When Na4K2I5Cl [C2/m] (at the lattice parameters of Na4Ag2I5Cl) is calculated with HSE06 hybrid DFT, the me* is 0.31 mₑ.